Computed values

1. monoclinic GaAlS3 [Cm]: HSE06@PBE calculated band-gap energy 2.2 eV
2. monoclinic Sn3Ge3SeS2Te3 [Cm], (010)-oriented surface, 6.2 Å film: revPBE (remark: doubtful: it includes the strain energy of another functional's geometry) surface formation energy 0.3 J/m2
3. Janus PtSSe [P3m1], sheet, 2 layers: DFT-LDA (remark: doubtful) E_vac − E_VBM 5.8 eV
4. trigonal Mg3STe2 [P3m1], (11-20)-oriented surface, 8.7 Å film: r²SCAN E_vac − E_VBM 6.1 eV
5. cubic WO3 [Pm-3m], neutral vacancy on the O sublattice, 32-atom cell, O-rich: GGA-PBE formation energy 3.3 eV
6. monoclinic YSc4N5 [C2/m]: GGA-PBE (remark: doubtful: the gap is so narrow that the bands may be crossed or inverted) calculated band-gap energy 0.0 eV
7. tetragonal Ga4AlAs5 [I-4], (100)-oriented surface, 9.0 Å film: GGA-PBEsol calculated band-gap energy 0.8 eV; vs expt.: Al0.2Ga0.8As (alloy, F-43m): band gap 1.76 eV (film, low temperature, -400 mV bias, photocurrent onset)
8. rhombohedral MoAl5 [R-3c], substitutional Nb on the Mo site, 1 in 8: r²SCAN D(E) averaged from about 0.4 eV below to about 0.4 eV above EF 0.214 states/eV per atom
9. orthorhombic FeCoNi2B2 [Fmm2], (110)-oriented surface, 5.4 Å film: DFT-LDA (remark: doubtful: it includes the strain energy of another functional's geometry) surface formation energy 3.4 J/m2
10. HfN [P63/mmc], (10-10) surface, 8.2 Å film: DFT-LDA (remark: doubtful: it includes the strain energy of another functional's geometry) surface formation energy 2.6 J/m2
11. monoclinic Ni3Sn4 [C2/m], (001)-oriented surface, 10.2 Å film: GGA-PBE D(E) averaged from about 0.2 eV below to about 0.2 eV above EF 0.630 states/eV per atom
12. monoclinic SnBiSbTe4 [C2/m], sheet, 1 layer: DFT-LDA calculated smallest direct gap 0.872 eV